Compound & Space group & Functional & E_form [eV atom⁻¹] \\
\hline
TaCdSe₂ & P6̄m2 & PW91 & -0.60 \\
BaSr₂Zr₃O₉ & P3̄m1 & DFT (PBEsol) & -3.35 \\